LaIrPdSb2 in P4/nmm by PBEsol → formation enthalpy -0.84 eV per atom
Pb2SeS in P-3m1, #164, superlattice with a 3 + 3 repeat by HSE06 → formation enthalpy -0.58 eV per atom
Hf4Os2Al3In3 in P-3m1, #164, superlattice with a 2 + 2 repeat by r2SCAN+SOC → formation enthalpy -0.33 eV per atom
TaMoRu2Si2 in Pmm2, #25, superlattice with a 1 + 1 repeat by HSE06 (remark: doubtful: it includes the strain energy of another functional's geometry) → formation enthalpy -0.53 eV per atom
YSn in Cmcm, #63 by PBEsol → formation enthalpy -0.85 eV per atom
TiMnCo4Sn2 in P4/mmm, #123, superlattice with a 1 + 1 repeat by LDA (remark: doubtful: it includes the strain energy of another functional's geometry) → formation enthalpy -0.20 eV per atom
A-type Lu2O3 in P-3m1 by PBEsol → formation enthalpy -3.57 eV per atom [measured: Lu2O3 (Ia-3): formation enthalpy = -1879 kJ/mol]
Ge2SnPbC2 in Pmm2, #25, superlattice with a 2 + 2 repeat by PBEsol (remark: doubtful: the cells may differ in a second way, such as a distortion that only some of them made, so their differences needn't come from the stated change) → formation enthalpy 0.83 eV per atom
NbRuO4 in Cmmm, #65, superlattice with a 1 + 1 repeat by SCAN+rVV10 (remark: doubtful: it includes the strain energy of another functional's geometry) → formation enthalpy -2.14 eV per atom
ZrMnCoPb in F-43m by PET-OMat-S (machine-learned potential) (remark: not the ground state) → formation enthalpy 0.11 eV per atom
Al2SbAs in P-6m2, #187, superlattice with a 1 + 1 repeat by PET-OMAD-S (machine-learned potential) → formation enthalpy -0.10 eV per atom
Y2Ir2Zn in Immm, #71 by r2SCAN → formation enthalpy -0.88 eV per atom
HgSnSe in Cmme, #67 by r2SCAN → formation enthalpy -0.26 eV per atom
NbMoRu2Co2 in P-6m2, #187, superlattice with a 1 + 1 repeat by PBEsol → formation enthalpy -0.14 eV per atom
CdY3Al2 in P4/mmm by LDA (remark: doubtful: it includes the strain energy of another functional's geometry) → formation enthalpy -0.44 eV per atom
Li2AuSb in F-43m, #216 by r2SCAN → formation enthalpy -0.61 eV per atom
Sr2Zn2In4SnPb in P4mm, #99, superlattice with a 1 + 1 repeat by r2SCAN → formation enthalpy -0.38 eV per atom
Ti2Pd3Pt3 in R-3m, 1 + 1 superlattice by LAK (remark: doubtful: it includes the strain energy of another functional's geometry) → formation enthalpy -0.71 eV per atom
ZrHfCrSe in Pmma, #51, superlattice with a 2 + 2 repeat by PBEsol → formation enthalpy -0.34 eV per atom
Y5C in R-3m by r2SCAN-L (remark: doubtful: it includes the strain energy of another functional's geometry) → formation enthalpy -0.19 eV per atom
Mo2CoPt in I4/mmm, #139 by PBEsol → formation enthalpy -0.16 eV per atom
Co2PtNi3 in Amm2, #38 by TM (remark: doubtful: it includes the strain energy of another functional's geometry) → formation enthalpy 0.00 eV per atom
NbS2H in R3m by SevenNet-0+D3(BJ) (machine-learned potential) → formation enthalpy -0.93 eV per atom
SrInBi2 in P4/mmm, #123 by PBEsol → formation enthalpy -0.48 eV per atom
Hf2ZrN in Cmmm, #65 by OFR2 (remark: doubtful: it includes the strain energy of another functional's geometry) → formation enthalpy -1.08 eV per atom
Hf6CN in P312 by MS-B86bl (remark: doubtful: it includes the strain energy of another functional's geometry) → formation enthalpy -0.68 eV per atom
Mn2Fe4SiGe in P4/mmm, #123, superlattice with a 2 + 2 repeat by PET-OMat-S (machine-learned potential) → formation enthalpy -0.20 eV per atom
VCoNiSi3 in R3m, #160 by SevenNet-l3i5 (machine-learned potential) → formation enthalpy -0.41 eV per atom
ZrWSe4 in Cm, #8 by HSE06+D3(BJ) (remark: doubtful: it includes the strain energy of another functional's geometry) → formation enthalpy -0.88 eV per atom
PtAuAl in Cmmm, #65, superlattice with a 1 + 1 repeat by PET-OMat-S (machine-learned potential) → formation enthalpy -0.57 eV per atom
VMo2Si3C6 in P3m1, #156 by r2SCAN → formation enthalpy 0.09 eV per atom
InGa2P2Sb in Imm2, #44 by r2SCAN → formation enthalpy -0.32 eV per atom